DFT results

1. tetragonal ZrTaSi (#139): DFT (LDA) (remark: doubtful: it includes the strain energy of another functional's geometry) heat of formation -0.75 eV per atom
2. hexagonal NbAu2 (#191): DFT-r2SCAN heat of formation -0.17 eV per atom
3. hexagonal tantalum carbide (#194): PET-OMAD-S (machine-learned potential) heat of formation -0.47 eV per atom; vs experiment: TaC (fcc, Fm-3m): formation enthalpy = -150.7 kJ/mol (298 K)
4. orthorhombic TaTiIr10 (#47): DFT (LDA) (remark: doubtful: it includes the strain energy of another functional's geometry) heat of formation -0.41 eV per atom
5. tetragonal MgCoMn2B (#123): BEEF-vdW heat of formation -0.02 eV per atom
6. tetragonal Cu2InBS4 (#82): DFT (LDA) (remark: doubtful: it includes the strain energy of another functional's geometry) heat of formation -0.52 eV per atom
7. KNaMnH6 (P4/nmm): DFT (LDA) heat of formation -0.11 eV per atom
8. tetragonal LaNi2Sb2 (#139): BEEF-vdW heat of formation -0.63 eV per atom
9. triclinic Cu2CdGeSe2Te2 (#1), P1 ordering, 50% unlike pairs: DFT-PBEsol heat of formation -0.16 eV per atom
10. tetragonal CrFe2Ru (#119): DFT-PBEsol (remark: doubtful) heat of formation 0.07 eV per atom
11. tetragonal PbPtN (#131): LAK heat of formation 0.20 eV per atom
12. tetragonal URuSb2 (#129): BEEF-vdW (remark: doubtful) heat of formation -0.38 eV per atom
13. Zr3Au5 (P4/mmm): DFT-PBEsol heat of formation -0.61 eV per atom
14. PdCuZn4 (C2/m): PET-OMAD-S (machine-learned potential) heat of formation -0.26 eV per atom
15. trigonal V3Mo2Cr4 (#164): DFT-PBEsol heat of formation -0.06 eV per atom
16. orthorhombic Ag2Cu7 (#71): optPBE-vdW (remark: doubtful: it includes the strain energy of another functional's geometry) heat of formation 0.08 eV per atom
17. monoclinic Mn6S3SeTe2 (#8): DFT-r2SCAN (remark: doubtful: it includes the strain energy of another functional's geometry) heat of formation -0.80 eV per atom
18. Li2CaGe (Fm-3m): SCAN (remark: doubtful: it includes the strain energy of another functional's geometry) heat of formation -0.45 eV per atom
19. trigonal Zr5S4Se6 (#156): rev-vdW-DF2 heat of formation -1.50 eV per atom
20. ZrSn4S4Se6 (P3m1): r2SCAN+D3(BJ) heat of formation -0.73 eV per atom
21. tetragonal RbKMgSnTe4 (#89): DFT-r2SCAN heat of formation -0.91 eV per atom
22. tetragonal KBiNb2O6 (#121): DFT (LDA) heat of formation -2.51 eV per atom
23. trigonal CsAgRuCl6 (#149): MACE-MPA-0 (machine-learned potential) heat of formation -0.98 eV per atom
24. orthorhombic InGa2Al2P5 (#21): SevenNet-l3i5 (machine-learned potential) heat of formation -0.47 eV per atom
25. monoclinic Ta4Se3S5 (#8), Cm ordering, 50% unlike pairs: rev-vdW-DF2 (remark: doubtful: it includes the strain energy of another functional's geometry) heat of formation -1.10 eV per atom
26. tetragonal PbB2Se4 (#97): MACE-MPA-0 (machine-learned potential) heat of formation -0.22 eV per atom
27. rhombohedral In6GaAs2Sb5 (#160): DFT-PBEsol heat of formation -0.08 eV per atom
28. rhombohedral CuGaSeTe (#160): WC (remark: doubtful: it includes the strain energy of another functional's geometry) heat of formation -0.19 eV per atom
29. monoclinic FrAgCu2S2 (#15), C2/c ordered phase: DFT-PBEsol heat of formation -0.46 eV per atom
30. tetragonal CdZr2Mo (#123): DFT-HSE06 (remark: doubtful: it includes the strain energy of another functional's geometry) heat of formation -0.12 eV per atom
31. CsBiS2 (R3m): DFT-PBEsol heat of formation -0.80 eV per atom
32. TaAsTe (Immm): PET-MAD-S 1.6 (machine-learned potential) heat of formation -0.45 eV per atom